Relaxed structures from a DFT study of the reaction O-HfCl3* + O → O-HfOCl2* + Cl (ligand's substitution by a radical; following O-H* + HfCl4 → O-HfCl3* + HCl; the grafted Hf is bonded to two O and one OH of the surface) on hydroxylated monoclinic HfO2(-111), with 2.3 terminal OH and 2.3 bridging OH per nm²

They can include metastable forms, forms that only their symmetry keeps from distorting, and reference structures, such as a clean host or a free molecule. Many lattices were held, and may come from another functional. Learned potentials proposed many of the starting structures, and made any amorphous part.

A slab (3 Cl, 11 H, 37 Hf and 78 O atoms), relaxed in r2SCAN+rVV10 with the first 45 atoms held:
129
Lattice="11.8704 0 0 -4.9449 11.0328 0 0 0 27.5" pbc="T T F"
H 5.751 0.775 6.004
H 0.148 4.439 6
H 6.411 8.122 6.001
O 6.536 0.742 6.556
O 0.933 4.409 6.553
O 7.196 8.091 6.554
H 7.313 2.317 6.789
H 1.708 5.995 6.787
H -3.897 9.674 6.787
O 7.827 3.063 7.194
O 2.221 6.74 7.193
O -3.384 10.418 7.194
O 10.59 0.437 7.717
O 4.985 4.115 7.717
O -0.62 7.793 7.717
O 4.18 0.523 7.891
O -1.425 4.201 7.891
O 4.84 7.878 7.891
O 1.743 1.992 8.309
Hf 9.5 2.307 8.263
O 8.008 5.67 8.308
Hf 3.895 5.984 8.263
O 2.403 9.348 8.307
Hf -1.71 9.662 8.263
Hf 6.26 0.164 8.485
O 8.253 0.694 8.528
Hf 3.756 2.563 8.468
Hf 0.655 3.841 8.484
O 2.648 4.372 8.528
Hf -1.849 6.241 8.467
Hf 6.92 7.519 8.484
O -2.957 8.05 8.527
Hf 4.416 9.918 8.467
Hf 0.508 0.409 8.787
Hf 6.774 4.087 8.787
Hf 1.168 7.764 8.787
O 5.817 2.115 9.188
O 0.213 5.793 9.187
O 6.478 9.47 9.187
O -0.555 2.245 9.378
O 5.71 5.923 9.378
O 0.105 9.6 9.378
O 8.502 3.201 9.728
O 2.897 6.879 9.728
O -2.708 10.556 9.728
O 3.697 2.756 10.43
O -1.908 6.451 10.439
O 4.36 10.118 10.434
O 6.603 0.145 10.782
O 1.004 3.823 10.781
O 7.281 7.51 10.795
O 0.209 0.291 10.94
O 6.477 3.982 10.937
O 0.863 7.66 10.939
Hf 5.492 1.976 11.288
Hf -0.121 5.66 11.3
Hf 6.153 9.333 11.293
Hf -0.269 2.274 11.534
Hf 5.998 5.963 11.538
O 4.223 0.412 11.632
O -1.382 4.086 11.609
O 4.884 7.773 11.608
Hf 0.385 9.636 11.575
O 9.623 1.678 11.662
Hf 8.512 3.489 11.749
O 4.02 5.37 11.665
Hf 2.9 7.181 11.745
O -1.59 9.033 11.682
Hf -2.692 10.841 11.757
Hf 8.356 0.12 11.975
Hf 2.755 3.806 11.963
Hf -2.833 7.46 12.011
O 1.775 1.782 12.352
O 8.041 5.477 12.363
O 2.414 9.163 12.351
O 7.23 1.942 12.491
O 1.632 5.637 12.486
O -3.974 9.302 12.529
O 4.559 3.028 12.819
O 5.204 10.361 12.839
O -1.059 6.661 12.863
O -0.284 2.525 13.56
O 5.992 6.23 13.567
O 0.336 9.873 13.621
O 8.792 3.486 13.893
O 3.203 7.205 13.9
O 2.418 3.685 14.037
O -2.391 10.849 13.97
O -3.137 7.353 14.136
O 3.085 11.02 14.072
Hf 1.462 1.692 14.489
Hf 7.728 5.343 14.49
Hf 2.108 9.04 14.493
O 5.594 1.416 14.738
O -0.008 5.045 14.733
O 6.249 8.754 14.734
Hf 7.594 1.925 14.799
Hf 4.492 3.258 14.774
Hf 1.99 5.604 14.779
Hf -3.665 9.298 14.78
Hf 5.131 10.571 14.802
Hf -1.086 6.811 14.873
O 0.228 0.096 14.985
Hf -1.27 3.438 15.031
O 6.512 3.778 14.989
Hf 4.989 7.155 15.022
O 0.907 7.432 14.96
Hf -0.585 10.915 15.126
O 9.662 1.559 15.401
O 4.062 5.266 15.379
O 3.26 1.753 15.479
O 9.503 5.253 15.516
O -1.538 8.924 15.584
O 3.923 9.012 15.552
O 0.423 2.706 16.072
O 6.671 6.381 16.087
O 1.146 10.067 16.064
H 0.944 3.458 16.477
H 7.171 7.087 16.545
H 1.644 10.791 16.527
O 7.308 1.358 16.726
O 1.727 4.958 16.685
O -3.823 8.79 16.778
H 8.069 1.356 17.314
H 2.489 4.95 17.271
Cl -0.847 6.766 17.612
Hf -2.133 8.814 17.634
Cl 3.722 0.022 17.767
Cl -2.722 8.667 19.917

A slab (3 Cl, 11 H, 37 Hf and 78 O atoms), relaxed in r2SCAN+rVV10 with the first 45 atoms held:
129
Lattice="11.8704 0 0 -4.9449 11.0328 0 0 0 27.5" pbc="T T F"
H 5.751 0.775 6.004
H 0.148 4.439 6
H 6.411 8.122 6.001
O 6.536 0.742 6.556
O 0.933 4.409 6.553
O 7.196 8.091 6.554
H 7.313 2.317 6.789
H 1.708 5.995 6.787
H -3.897 9.674 6.787
O 7.827 3.063 7.194
O 2.221 6.74 7.193
O -3.384 10.418 7.194
O 10.59 0.437 7.717
O 4.985 4.115 7.717
O -0.62 7.793 7.717
O 4.18 0.523 7.891
O -1.425 4.201 7.891
O 4.84 7.878 7.891
O 1.743 1.992 8.309
Hf 9.5 2.307 8.263
O 8.008 5.67 8.308
Hf 3.895 5.984 8.263
O 2.403 9.348 8.307
Hf -1.71 9.662 8.263
Hf 6.26 0.164 8.485
O 8.253 0.694 8.528
Hf 3.756 2.563 8.468
Hf 0.655 3.841 8.484
O 2.648 4.372 8.528
Hf -1.849 6.241 8.467
Hf 6.92 7.519 8.484
O -2.957 8.05 8.527
Hf 4.416 9.918 8.467
Hf 0.508 0.409 8.787
Hf 6.774 4.087 8.787
Hf 1.168 7.764 8.787
O 5.817 2.116 9.188
O 0.213 5.793 9.187
O 6.478 9.47 9.187
O -0.555 2.245 9.378
O 5.71 5.923 9.378
O 0.105 9.6 9.378
O 8.502 3.201 9.729
O 2.897 6.879 9.728
O -2.708 10.556 9.728
O 3.699 2.762 10.435
O -1.909 6.433 10.43
O 4.358 10.128 10.439
O 6.621 0.154 10.795
O 0.998 3.822 10.783
O 7.269 7.5 10.781
O 0.203 0.304 10.94
O 6.474 3.968 10.94
O 0.871 7.659 10.937
Hf 5.493 1.978 11.293
Hf -0.113 5.653 11.287
Hf 6.145 9.338 11.301
Hf 5.996 5.952 11.534
Hf 0.393 9.64 11.538
O 4.224 0.417 11.608
Hf -0.275 2.28 11.575
O -1.382 4.09 11.633
O 4.884 7.763 11.609
O 9.62 1.677 11.682
O 4.018 5.356 11.661
Hf 2.906 7.166 11.749
O -1.585 9.047 11.665
Hf -2.705 10.858 11.746
Hf 8.518 3.486 11.757
Hf 8.377 0.105 12.011
Hf 2.751 3.797 11.976
Hf -2.85 7.484 11.962
O 1.754 1.806 12.352
O 8.04 5.459 12.352
O 2.436 9.154 12.363
O 7.236 1.946 12.529
O 1.625 5.619 12.491
O -3.974 9.315 12.486
O 4.544 3.005 12.839
O -1.046 6.706 12.818
O 5.206 10.338 12.864
O -0.325 2.516 13.622
O 5.98 6.202 13.559
O 0.387 9.907 13.568
O 3.186 7.163 13.893
O -2.403 10.881 13.901
O 8.818 3.493 13.969
O -3.187 7.362 14.036
O 2.424 3.664 14.073
O 3.128 11.031 14.136
Hf 1.447 1.683 14.495
Hf 7.727 5.37 14.489
Hf 2.123 9.02 14.49
O 5.589 1.399 14.734
O -0.011 5.093 14.737
O 6.258 8.722 14.737
Hf 7.545 1.942 14.78
Hf 4.471 3.215 14.803
Hf 1.988 5.602 14.8
Hf -1.113 6.936 14.773
Hf -3.615 9.28 14.783
Hf 5.179 10.488 14.874
O 0.248 0.075 14.964
O 6.493 3.774 14.984
Hf 4.994 7.115 15.03
O 0.907 7.455 14.989
Hf -0.617 10.832 15.022
Hf -1.245 3.56 15.126
O 4.056 5.236 15.402
O -1.542 8.943 15.38
O -2.346 5.432 15.477
O 3.898 8.93 15.515
O 9.672 1.57 15.584
O 3.262 1.657 15.553
O 0.485 2.711 16.064
O 6.686 6.38 16.072
O 1.067 10.058 16.087
H 0.983 3.435 16.527
H 7.206 7.135 16.475
H 1.567 10.763 16.545
O 1.702 5.035 16.727
O 7.997 8.621 16.686
O 7.388 1.437 16.778
H 2.464 5.031 17.313
H -3.106 8.583 17.264
Hf 9.078 1.463 17.634
Cl 5.414 10.444 17.614
Cl 9.984 3.706 17.763
Cl 8.489 1.323 19.916

A slab (2 Cl, 11 H, 37 Hf and 79 O atoms, net moment 1 μB), relaxed in r2SCAN+rVV10 with the first 45 atoms held:
129
Lattice="11.8704 0 0 -4.9449 11.0328 0 0 0 27.5" pbc="T T F"
H 5.751 0.775 6.004
H 0.148 4.439 6
H 6.411 8.122 6.001
O 6.536 0.742 6.556
O 0.933 4.409 6.553
O 7.196 8.091 6.554
H 7.313 2.317 6.789
H 1.708 5.995 6.787
H -3.897 9.674 6.787
O 7.827 3.063 7.194
O 2.221 6.74 7.193
O -3.384 10.418 7.194
O 10.59 0.437 7.717
O 4.985 4.115 7.717
O -0.62 7.793 7.717
O 4.18 0.523 7.891
O -1.425 4.201 7.891
O 4.84 7.878 7.891
O 1.743 1.992 8.309
Hf 9.5 2.307 8.263
O 8.008 5.67 8.308
Hf 3.895 5.984 8.263
O 2.403 9.348 8.307
Hf -1.71 9.662 8.263
Hf 6.26 0.164 8.485
O 8.253 0.694 8.528
Hf 3.756 2.563 8.468
Hf 0.655 3.841 8.484
O 2.648 4.372 8.528
Hf -1.849 6.241 8.467
Hf 6.92 7.519 8.484
O -2.957 8.05 8.527
Hf 4.416 9.918 8.467
Hf 0.508 0.409 8.787
Hf 6.774 4.087 8.787
Hf 1.168 7.764 8.787
O 5.817 2.116 9.188
O 0.213 5.793 9.187
O 6.478 9.47 9.187
O -0.556 2.245 9.378
O 5.71 5.923 9.378
O 0.104 9.6 9.378
O 8.502 3.201 9.728
O 2.897 6.879 9.728
O -2.708 10.556 9.728
O -1.897 6.456 10.428
O 4.355 10.124 10.431
O 3.709 2.778 10.45
O 6.608 0.167 10.796
O 1.022 3.83 10.797
O 7.27 7.501 10.767
O 0.201 0.302 10.933
O 6.47 3.967 10.945
O 0.871 7.661 10.943
Hf 5.472 1.99 11.318
Hf -0.1 5.659 11.29
Hf 6.149 9.327 11.283
Hf -0.27 2.287 11.527
Hf 5.996 5.956 11.543
O 4.216 0.411 11.617
O -1.386 4.098 11.569
O 4.882 7.765 11.601
Hf 0.399 9.643 11.566
O 9.611 1.688 11.683
Hf 8.516 3.508 11.736
O 4.028 5.352 11.708
O -1.575 9.042 11.699
Hf -2.706 10.847 11.745
Hf 2.904 7.18 11.762
Hf 8.358 0.103 11.98
Hf 2.774 3.786 12.027
Hf -2.851 7.475 11.967
O 1.76 1.796 12.346
O 8.03 5.483 12.329
O 2.438 9.16 12.358
O 7.228 1.95 12.549
O 1.638 5.636 12.507
O -3.982 9.294 12.473
O -1.064 6.675 12.83
O 5.202 10.359 12.828
O 4.556 2.925 12.936
O -0.284 2.585 13.546
O 5.99 6.242 13.566
O 0.441 9.97 13.596
O 8.839 3.565 13.883
O 3.191 7.228 13.931
O -2.473 10.849 13.895
O 8.039 0.004 14.097
O 2.419 3.69 14.1
O -3.193 7.33 14.059
Hf 1.423 1.692 14.473
Hf 7.732 5.392 14.486
Hf 2.109 9.071 14.561
Hf 7.669 1.984 14.698
O -0.002 5.091 14.722
O 6.246 8.749 14.692
Hf 1.989 5.627 14.802
Hf -1.118 6.891 14.79
Hf -3.65 9.271 14.781
Hf 5.155 10.562 14.789
O 6.527 3.78 14.88
O 0.218 0.098 14.992
Hf 4.493 3.267 14.954
Hf -1.239 3.516 15.028
Hf 5 7.166 15.033
O 0.891 7.465 15.001
Hf -0.726 10.793 15.038
O 5.696 1.395 15.207
O 9.683 1.591 15.33
O -1.558 8.894 15.309
O 3.229 1.657 15.391
O 4.063 5.282 15.396
O -2.34 5.347 15.561
O 3.943 9.031 15.578
O 0.409 2.73 16.077
O 6.687 6.399 16.076
O 1.187 10.088 16.161
H 0.94 3.478 16.479
H 7.205 7.129 16.509
O 1.705 4.988 16.71
O 7.964 8.708 16.705
O 7.663 1.768 16.832
O -0.9 11.024 17.121
H 8.539 1.647 17.214
Hf 5.985 0.677 17.327
H 2.467 4.916 17.294
H -3.161 8.769 17.31
Cl 4.824 2.922 17.666
Cl 1.832 11.031 19.433
